Computed values

Crystal; Space group; Functional; Result
CoLa4; I4_1/amd; phonons alone in r2SCAN, at 300 K; "mean free path of electrons at 300 K in r2SCAN, with any correction for spin-orbit coupling 1.4 nm; phonon-limited resistivity at 300 K in r2SCAN, with any correction for spin-orbit coupling 194.50 μΩ cm"
OTlZr3; Cmcm; the Boltzmann equation for a metal (on r2SCAN's electron-phonon coupling, with PBEsol's spin-orbit correction); "mean free path of electrons at 300 K in r2SCAN, with any correction for spin-orbit coupling 3.1 nm; phonon-limited resistivity at 300 K in r2SCAN, with any correction for spin-orbit coupling 73.99 μΩ cm; resistivity at 300 K of a square wire 8 nm wide in r2SCAN, with any correction for spin-orbit coupling 48.2 μΩ cm; Drude lifetime of the electrons at 300 K in r2SCAN, with any correction for spin-orbit coupling 7.6 fs; ratio of the highest to the lowest resistivity by direction 3.78; phonon-limited resistivity at 300 K along the best direction 38.59 μΩ cm"
HgSb2; P-3m1; the Boltzmann equation for a metal (on r2SCAN's electron-phonon coupling, with PBEsol's spin-orbit correction); "mean free path of electrons at 300 K in r2SCAN, with any correction for spin-orbit coupling 5.9 nm; phonon-limited resistivity at 300 K 38.69 μΩ cm; resistivity at 300 K of a square wire 8 nm wide in r2SCAN, with any correction for spin-orbit coupling 55.2 μΩ cm; Drude lifetime of the electrons at 300 K in r2SCAN, with any correction for spin-orbit coupling 5.5 fs; ratio of the highest to the lowest resistivity by direction in r2SCAN, with any correction for spin-orbit coupling 1.34; phonon-limited resistivity at 300 K along the best direction in r2SCAN, with any correction for spin-orbit coupling 32.09 μΩ cm"
Ta2AlC MAX phase; P63/mmc; the Boltzmann equation for a metal (on r2SCAN's electron-phonon coupling, with PBEsol's spin-orbit correction); "mean free path of electrons at 300 K in r2SCAN, with any correction for spin-orbit coupling 9.3 nm; phonon-limited resistivity at 300 K in r2SCAN, with any correction for spin-orbit coupling 15.99 μΩ cm; resistivity at 300 K of a square wire 8 nm wide in r2SCAN, with any correction for spin-orbit coupling 19.3 μΩ cm; Drude lifetime of the electrons at 300 K 13.0 fs; ratio of the highest to the lowest resistivity by direction in r2SCAN, with any correction for spin-orbit coupling 6.85; phonon-limited resistivity at 300 K along the best direction in r2SCAN, with any correction for spin-orbit coupling 11.44 μΩ cm"
strontium digallide; P6/mmm; phonons alone in r2SCAN, at 300 K; "mean free path of electrons at 300 K in r2SCAN, with any correction for spin-orbit coupling 8.2 nm; phonon-limited resistivity at 300 K in r2SCAN, with any correction for spin-orbit coupling 27.58 μΩ cm"
C4Nb3Zr; R-3m; phonons alone in r2SCAN, at 300 K; "mean free path of electrons at 300 K in r2SCAN, with any correction for spin-orbit coupling 3.4 nm; phonon-limited resistivity at 300 K 35.01 μΩ cm"
LaRhSi; P2_13; phonons alone in r2SCAN, at 300 K; "mean free path of electrons at 300 K in r2SCAN, with any correction for spin-orbit coupling 5.6 nm; phonon-limited resistivity at 300 K 73.33 μΩ cm"
Cu4Ga2Zn3; R-3m; phonons alone in r2SCAN, at 300 K; "mean free path of electrons at 300 K in r2SCAN, with any correction for spin-orbit coupling 13.9 nm; phonon-limited resistivity at 300 K 7.00 μΩ cm"
Cd3GaO4; I-42m; phonons alone in r2SCAN, at 300 K; "mean free path of electrons at 300 K in r2SCAN, with any correction for spin-orbit coupling 11.5 nm; phonon-limited resistivity at 300 K 27.25 μΩ cm"
B20 SiTc; -; phonons alone in r2SCAN, at 300 K; "mean free path of electrons at 300 K in r2SCAN, with any correction for spin-orbit coupling 2.4 nm; phonon-limited resistivity at 300 K in r2SCAN, with any correction for spin-orbit coupling 67.33 μΩ cm"
Ti2MnBe; Fm-3m; phonons alone in r2SCAN, at 300 K; "mean free path of electrons at 300 K in r2SCAN, with any correction for spin-orbit coupling 6.3 nm; phonon-limited resistivity at 300 K in r2SCAN, with any correction for spin-orbit coupling 27.56 μΩ cm"
BiCSc3; Pm-3m; the Boltzmann equation for a metal (on r2SCAN's electron-phonon coupling, with PBEsol's spin-orbit correction); "mean free path of electrons at 300 K in r2SCAN, with any correction for spin-orbit coupling 3.8 nm; phonon-limited resistivity at 300 K in r2SCAN, with any correction for spin-orbit coupling 36.15 μΩ cm; resistivity at 300 K of a square wire 8 nm wide in r2SCAN, with any correction for spin-orbit coupling 54.4 μΩ cm; Drude lifetime of the electrons at 300 K in r2SCAN, with any correction for spin-orbit coupling 8.5 fs; ratio of the highest to the lowest resistivity by direction 1.00; phonon-limited resistivity at 300 K along the best direction 36.15 μΩ cm"